optB88-vdW predicts that ordered Mg0.25Zn0.75O (No. 156) (under biaxial strain of +1.2% in the (11-20) plane) has a cell volume per atom of 12.3 Å³/atom.
PET-OMat-S (machine-learned potential) predicts that Sn2Cu5Te7 (C2) has a cell volume per atom of 28.7 Å³/atom.